Computed values

At the ωB97M-V//r2SCAN+rVV10 level, NF$_3$ on hydroxylated monoclinic HfO$_2$(001) with 7.6 bridging OH per nm² (coverage 0.95 per nm², reacted: split into NO (with O from the surface, on O) and 3 × F (on Hf), 3 F-N bonds opened) (remark: not checked against measurements; other products may be lower) shows a reactive adsorption energy from the gas (negative if exothermic) of -5.74 eV.

At the HSE06 ΔSCF on r2SCAN+rVV10 geometries level, a Ti atom (in C9H17N2O3Ti; bonded to 2 N and C, and to O of the surface) of the adsorbed product of the step O-Ti(C5H5)(NMe2)2* + O3 → O-Ti(NMe2)2(C5H5O3)* (earlier: TiCp(NMe2)3 binds at O-H and loses NMe2 as HNMe2) on α-cristobalite SiO$_2$ (101) with silanol number α$_{OH}$ = 4.9 nm⁻² (single silanols) (coverage 0.61 per nm²) (remark: not checked against measurements; the product may have lower forms; less sure for a transition metal in a compound) shows a core-level Ti 2p3/2 binding-energy shift (relative to Ti bonded to 3 N and 5 C in gaseous TiCp(NMe2)3) of 1.21 eV.